According to r2SCAN+rVV10, C10H8Br2Cl2N2Pt [P-1] has an average volume per atom of 12.8 Å³ per atom.
According to DFT (r2SCAN), RuTa3S6 [P6322] has an ε_2 at 0.5 eV excluding the intraband (Drude) term of 11, an ε_2 at 0.75 eV excluding the intraband (Drude) term of 9.3, an ε_2 at 1 eV excluding the intraband (Drude) term of 16, an ε_2 at 1.25 eV excluding the intraband (Drude) term of 16, an ε_2 at 1.5 eV excluding the intraband (Drude) term of 14 and an ε_2 at 2 eV excluding the intraband (Drude) term of 9.0.
At the r2SCAN+rVV10 level, La5TeS4 [No. 71] shows an electronic density of states at the Fermi level N(E_F) of 0.57 per eV per atom.
At the DFT (r2SCAN) level, NpSnF6 [No. 225] shows an average volume per atom of 23.6 Å³ per atom.
At the DFT (r2SCAN) level, HfCuGe [No. 139] shows an optical dielectric constant (real part, 633 nm) of 6.9 and an Im(ε) at 633 nm of 20.
According to DFT (r2SCAN), LaPt2P2 [No. 139] has a mean net atomic charge of La from Bader analysis of 1.70 e, a mean net atomic charge of Pt from Bader analysis of -0.60 e and a mean net atomic charge of P from Bader analysis of -0.25 e.
At the r2SCAN+U level, La3CrTi3O12 [P1] shows a D_calc of 5.71 g/cm³.
At the DFT (r2SCAN) level, Sc4MgGa3 [No. 166] shows a magnetization M of 0.00 Bohr magnetons per atom.